r2SCAN on r2SCAN+rVV10 geometries run on clean monoclinic HfO₂(001) slab, surface O atom (bonded to 2 Hf; accepting an H bond from O; level with the adsorbate-free surface's top heavy atom) beside intact adsorbed H2O2, 0.95 nm⁻² coverage (remark: the surface is metastable, as it has a lower form; at best metastable, as a reacted form is lower; a bond of the surface opens) finished: Bader charge on O in the ground state = -1.27 e, Bader atomic charge q(O) in the core-hole final state, hole charge counted = -0.76 e